Simulation summary

formula, system, theory, remark, mean nearest-neighbour distance of zinc [angstrom], shift of Zn away from its nominal lattice site [angstrom], magnetic moment per dopant atom [μB], average nearest-neighbor distance of the replaced atom in the undoped crystal [angstrom]
"zinc-doped cubic BN (space group F-43m), 1.56% B-site substitution, 1.3×10²¹ cm⁻³", "periodic impurity array (q = 0), undoped r2SCAN latt. params., site sym. -43m", DFT (r2SCAN), not checked against measurements, 1.808, 0.00, 0.98, 1.563